Compound	Space group	Theory	Shear modulus [GPa]	Young's modulus [GPa]	measured
tetragonal Rb2MgSnO4	I-4, tetragonal	r²SCAN	21	56	-
Rb17Na6InAl8F48	R3m	r²SCAN	22	57	-
Sn3VMo3SbO16	P21/m	r²SCAN	16	37	-
tetragonal YRu4Ge2	P4_2/mnm, tetragonal	r²SCAN	63	171	-
triclinic La11CuNb4O28	P1, triclinic	r²SCAN	55	143	-
hexagonal Ca4Al2Sb2Se3	P6_3/mmc, hexagonal	r²SCAN	34	83	-
IrWTe4	Pmn21	r2SCAN+rVV10	22	57	-
triclinic Tl4Hf3O12	P-1, triclinic	r²SCAN	48	129	-
hexagonal ZnTa3S6	P6_322, hexagonal	r²SCAN	48	122	-
rhombohedral BC2N	R3m, rhombohedral	r2SCAN+rVV10	463	1010	BC2N (cubic (c-BC2N)): shear modulus 238 GPa (polycrystal, nanostructure, nanocrystalline, Brillouin scattering)
tetragonal CuAg5In2	P4/mmm, tetragonal	r²SCAN	18	50	-
Hf19C16As4	P-3m1	r2SCAN+rVV10	154	373	-